DFT results

Task: estimate the RPBE//r2SCAN+rVV10 result for the reaction Ge2H6(g) + H* → GeH3* + GeH4(g) (exchange with a surface group; the two bonds swap partners) at a surface Si atom on biaxially strained H-covered Si(001)-(2×1), ε = −3.0% (2.22 nm² cell) (remark: not checked against measurements).
Answer: E_ads before reaction (negative = bound) 0.42 eV, reaction energy ΔE, separated reactants → separated products 0.07 eV, energy of the adsorbed products relative to the separated reactants, before desorption 0.23 eV and desorption energy E_des (gaseous product) -0.16 eV

Task: estimate the PBE0-D3(BJ)/SMD//B3LYP-D4 result for the reaction of the OH⁻ anion with GeH(SiH3)F–SiH3 (model compound for SiGe) that cleaves the Ge–Si linkage in water (3 further explicit waters, etchant at 1 mol/L, associative path) (remark: this method missed its lab check; the change with temperature is unreliable; rough, as its top isn't a saddle; a lower path may exist; ωB97M-V's barriers for Ge and SiGe are far above those from measured etch rates).
Answer: log10 of the Eyring rate constant per bond (s⁻¹) at 80 °C and 1 M etchant -11.8